DFT results

With RPBE//r2SCAN+rVV10, we obtain for the reaction In-O-H* + AlMe3 → In-O-AlMe2* + CH4 (next cycle's ligand exchange; following O-H* + InMe3 → O-InMe2* + CH4 and then O-InMe2* + H2O → O-InMe(OH)* + CH4 and then O-InMe(OH)* + H2O → O-In(OH)2* + CH4; the grafted In is bonded to one O and one OH of the surface) on α-cristobalite SiO2(101) with 4.9 single silanols per nm² (1.63 nm² cell) (remark: not checked against measurements; the starting surface has a lower form) a pre-reaction adsorption energy (negative = energetically favorable) of -1.04 eV, a reaction energy from separated reactants to separated products of -1.62 eV, a ΔE (separated reactants → adsorbed products, before desorption) of -1.54 eV and an energy change on desorption of the product molecule (adsorbed → gas) of -0.09 eV.